CrW2 (C2/m)
functional: HSE06
bulk elastic modulus: 310 GPa

MgCd2Hg2Te5 (Imm2)
functional: LDA
mean atomic volume: 34 Å3/atom

AlMo5 (Cmmm)
functional: HSE06
bulk elastic modulus: 245 GPa

CsKH2 (R3m)
functional: MS2
theoretical E_g (direct): 3.260 eV

Li2HfI6 (R-3)
functional: r²SCAN+D3(BJ)
electron effective mass: 1.57 m0

Ti5Ru (Cmmm), +2% uniaxial strain parallel to [100]
functional: r²SCAN
unit-cell edge length a: 4.614 Å
lattice parameter b: 13.87 Å
lattice constant c: 3.076 Å
calculated density: 5.741 g/cm³
average nearest-neighbor distance ⟨d_NN⟩: 2.667 Å
shortest Ru–neighbor distance in the first coordination shell: 2.535 Å

Ti3MoC3N (R3m)
functional: PBEsol
elastic stiffness c33: 533.8 GPa
elastic stiffness c44: 222.2 GPa
Hill-averaged Poisson ratio: 0.221
polycrystalline longitudinal sound velocity: 9.648 km/s
polycrystalline transverse sound velocity: 5.771 km/s
elastic-constant Debye temperature T_D: 889.0 K

ScMnRh2 (P4/mmm)
functional: optPBE-vdW
density of states N(E) averaged over approximately E_F ± 0.4 eV: 0.525 states/eV per atom
spin polarisation near the Fermi level: 40.41 %
maximum local spin moment: 3.667 μB

PtAu2 (P-3m1)
functional: vdW-DF3-opt1
remark: without LO-TO splitting
ω_max(Γ): 149 cm⁻¹

Ti2TaMoNb2C6 (C2)
functional: PET-MAD-S 1.6 (machine-learned potential)
mean atomic volume: 11 Å3/atom

Y3AlN (Pm-3m)
functional: LDA
density of states N(E) averaged over approximately E_F ± 0.2 eV: 0.372 states/eV per atom
Voigt–Reuss–Hill shear modulus: 74.75 GPa
Young's modulus (Voigt–Reuss–Hill average): 180.0 GPa
elastic stiffness c11: 213.6 GPa
elastic stiffness c12: 45.15 GPa
elastic stiffness c44: 69.02 GPa

Mo2Ag2Cu (I4mm), +2.4% uniaxial strain along [001], other dimensions held
functional: mBEEF
theoretical band-gap energy: 0.0 eV

LaMnBiO6 (P312)
functional: PBEsol+U
remark: not the ground state; doubtful
hole effective mass (harmonic mean over directions): 2.582 m0

ZrNbV2Ge2 (P4mm)
functional: r²SCAN+SOC
density of states N(E) averaged over approximately E_F ± 0.2 eV: 0.398 states/eV per atom

Cr2PtAu5 (I4/mmm)
functional: WC
density of states N(E) averaged over approximately E_F ± 0.2 eV: 0.540 states/eV per atom
spin polarisation near the Fermi level: 60.83 %
maximum local spin moment: 3.677 μB

Au2ZnSiS4 (Pmn21)
functional: r²SCAN
mean atomic volume: 21 Å3/atom

Hg3Ag (Cmmm)
functional: LDA
remark: doubtful: it relaxed to a cell whose proportions differ from the given one's by over 8%; without LO-TO splitting
ω_max(Γ): 176 cm⁻¹

Mg5ZnSe2Te4 (P3m1)
functional: HSE06
mean atomic volume: 30 Å3/atom

RbLiZnF6 (P312), -0.75% uniaxial strain parallel to [0001]
functional: PBEsol
mean atomic volume: 15 Å3/atom

K2ThBr6 (P-31m), +2% uniaxial strain parallel to [11-20]
functional: r²SCAN+D3(BJ)
E_strained − E_unstrained: 0.660 meV per atom
uniaxial stress σ (positive in tension): 0.275 GPa

ZrV2C2 (R-3m)
functional: PBEsol
mean atomic volume: 12 Å3/atom

In7As5Sb2 (I-4m2)
functional: PBEsol
elastic stiffness c44: 31.08 GPa
Hill-averaged Poisson ratio: 0.299
H_V (empirical estimate): 3.584 GPa
polycrystalline longitudinal sound velocity: 3.837 km/s
polycrystalline transverse sound velocity: 2.054 km/s
elastic-constant Debye temperature T_D: 219.9 K

Zr2AlSi2 (C2/c)
functional: revTPSS
remark: doubtful: it includes the strain energy of another functional's geometry
formation energy per atom: -0.8 eV atom⁻¹

CsF2 (I4/mmm), +1.8% shear strain between [110] and [001]
functional: AM05
density of states N(E) averaged over approximately E_F ± 0.2 eV: 0.590 states/eV per atom
Fermi velocity averaged over the Fermi surface: 3.955 10⁵ m/s